First-principles data

| crystal | space group | system | theory | remark | result | expt. |
|---|---|---|---|---|---|---|
| yttrium osmium carbide (Y₂OsC₂) | Pnma | (101) slab | r2SCAN | - | work function φ 3.3 eV | - |
| barium telluride (BaTe₃) | P4̄2₁m | - | r2SCAN+rVV10 | - | ρ 6.14 g/cc; formation energy with respect to competing phases -9 meV atom⁻¹; cohesive energy 3.49 eV/atom | - |
| As2S3 | P-1 | - | HSE06+D3 | - | computed minimum direct energy gap 2.74 eV; computed band gap with SOC 2.48 eV; ρ 3.53 g/cc; formation energy with respect to competing phases 14 meV atom⁻¹ | As2S3 (amorphous): optical gap 2.26 eV (298 K, photon energy where absorption coefficient is 100 cm-1); As2S3 (phase not stated): smallest direct gap 2.9 eV (single crystal, 10 K, strong direct-transition edge, optical absorption), density 3.43 g/cm³ (300 K) |
| yttrium palladium silicide (YPd₂Si₂) | I4/mmm | (101) slab | r2SCAN+rVV10 | - | surface energy γ 1.9 J/m2 | - |
| Ti₇SiN₈ | Fm3̄m | - | PBEsol | - | formation energy from the elements -1.7 eV/atom | - |
| Zr6Pd7Al16 | Fm-3m | - | r2SCAN | - | cell volume per atom 16 Å³ per atom | - |
| ordered SnTe₀.₂₅Se₀.₇₅ | Pm | - | optB86b-vdW | - | cell volume per atom 28 Å³ per atom | - |
| calcium cadmium germanide (CaCdGe) | P6̄2m | (112̄1) slab | r2SCAN | on the CaGe side of (11−21), next to Ca, Cd and Ge | EFS(H₂ dissociation, adjacent fragments, r²SCAN) -0.62 eV | - |
| Ca₆Ge₂O | P2₁/c | - | G0W0 with spin-orbit coupling | - | computed bandgap 1.1 eV | - |
| sodium fluoride (Na₄F₃) | R3̄m | - | r2SCAN | - | cell volume per atom 15 Å³ per atom | - |
| manganese platinum germanide (Mn₂Pt₅Ge) | Cmmm | - | r2SCAN | - | cell volume per atom 15 Å³ per atom | - |
| Mn₂GaSbO₆ | R3 | neutral missing manganese atom, Mn-rich | r2SCAN+U | - | defect formation energy 4.9 eV | - |
| ordered Hg₀.₂₅Zn₀.₇₅Se | P4̄3m | - | r2SCAN+rVV10 | - | net spin moment 0.0 μ_B/atom | - |
| beta-Si₃N₄ | P6₃/m | silicon-site tin | the study of a defect in HSE06 (with r2SCAN's lattice and size correction) | - | acceptor transition level of the defect above the valence band maximum (HSE06) 4.33 eV; distance of the deepest charge transition level from the closer band edge, calculated with HSE06 1.44 eV | - |
| Y2Ag7 | Cmcm | - | r2SCAN | - | ρ 8.62 g/cc; formation energy with respect to competing phases 27 meV atom⁻¹; cohesive energy 3.36 eV/atom; electronic DOS g(EF) 0.65 per eV per atom | - |
| Ba₂Sr(PO₄)₂ | R3̄m | - | r2SCAN | - | formation energy from the elements -3.1 eV/atom | - |